Computed values

Crystal & System & Functional & Shortest N–Ru bond length between adsorbate and surface [Å] & Maximum N-H bond length within the adsorbate [Å] \\
\hline
adsorbed NH$_3$ on Ru(10$\bar{1}$5) (cyclopentadienyl precoverage 1.8 nm⁻²) & slab cell with a surface area of 1.69 nm² & rev-vdW-DF2 & 2.19 & 1.03 \\